First-principles data

According to HSE06 on r2SCAN geometries, a Zn atom (bonded to 4 O; 3.33 Å from the defect) at interstitial H (charge -1; as H on metal; nearest metals In at 1.8 Å, In at 2.9 Å, Zn at 3.3 Å, In at 3.4 Å and Zn at 3.5 Å) in amorphous InGaZnO4 of low density (5.24 g/cm³) (remark: such values missed their lab check; a learned potential made the glass; usually not the lowest form at this charge) has a ⁶⁷Zn NQCC (C_Q) of 20.5 MHz.